In2Ti3Se6 [P-1, No. 2] was studied in DFT-r2SCAN, where its nearest neighbours (Ti–Se) equals 2.54 Å and its nearest neighbours (In–Se) equals 3.10 Å.
Ti4MoRu3 [P4/mmm, No. 123] was studied in DFT-r2SCAN, where its nearest neighbours (Ti–Ru) equals 2.65 Å and its nearest neighbours (Ti–Mo) equals 2.71 Å.
Within DFT-r2SCAN, Ca4H6O [P42/nmc, No. 137] is found to have a nearest neighbours (Ca–O) of 2.22 Å and a nearest neighbours (Ca–H) of 2.30 Å.
Within DFT-r2SCAN, Rh3S8 [R-3, No. 148] is found to have a nearest neighbours (S–S) of 2.08 Å and a nearest neighbours (Rh–S) of 2.38 Å.
Within r2SCAN+rVV10, Cs6AuH2Br3 [C2/m, No. 12] is found to have a nearest neighbours (Cs–H) of 3.22 Å, a nearest neighbours (Cs–Au) of 3.48 Å and a nearest neighbours (Cs–Br) of 3.49 Å.
ordered RbMg0.5Cd0.5Bi [P-4m2, No. 115] was studied in r2SCAN+rVV10, where its nearest neighbours (Cd–Bi) equals 3.02 Å, its nearest neighbours (Mg–Bi) equals 3.02 Å and its nearest neighbours (Rb–Bi) equals 3.71 Å.
Within r2SCAN+rVV10, HfZr2S6 [C2/m] is found to have a nearest neighbours (Hf–S) of 2.54 Å and a nearest neighbours (Zr–S) of 2.56 Å.
Within DFT-r2SCAN, La2Au17 [R-3m, No. 166] is found to have a nearest neighbours (Au–Au) of 2.73 Å and a nearest neighbours (La–Au) of 3.32 Å.
Hg2PdBr8 [C2/m, No. 12] was studied in r2SCAN+rVV10, where its nearest neighbours (Pd–Br) equals 2.49 Å and its nearest neighbours (Hg–Br) equals 2.57 Å.
Y2NI3 [C2/m, No. 12] was studied in r2SCAN+rVV10, where its nearest neighbours (Y–N) equals 2.23 Å and its nearest neighbours (Y–I) equals 3.09 Å.
CsRb2NpF6 [C2/m, No. 12] was studied in r2SCAN+U, where its nearest neighbours (Np–F) equals 2.32 Å, its nearest neighbours (Rb–F) equals 2.78 Å and its nearest neighbours (Cs–F) equals 2.90 Å.
Ti4TaCo5 [P4/mmm, No. 123] was studied in DFT-r2SCAN, where its nearest neighbours (Ti–Co) equals 2.59 Å and its nearest neighbours (Ta–Co) equals 2.65 Å.
Within DFT-r2SCAN, Hf2Ir2Al [Immm, No. 71] is found to have a nearest neighbours (Ir–Al) of 2.52 Å and a nearest neighbours (Hf–Ir) of 2.75 Å.
Sc4Pd2CuZn [R-3m] was studied in DFT-r2SCAN, where its nearest neighbours (Sc–Cu) equals 2.79 Å, its nearest neighbours (Sc–Pd) equals 2.81 Å and its nearest neighbours (Sc–Zn) equals 2.87 Å.
Within DFT-r2SCAN, Co2IrGa3 [P4/mmm, No. 123] is found to have a nearest neighbours (Co–Ga) of 2.48 Å and a nearest neighbours (Ir–Ga) of 2.61 Å.
Within DFT-r2SCAN, SrCaZn [P4/mmm, No. 123] is found to have a nearest neighbours (Ca–Zn) of 3.22 Å and a nearest neighbours (Sr–Zn) of 3.31 Å.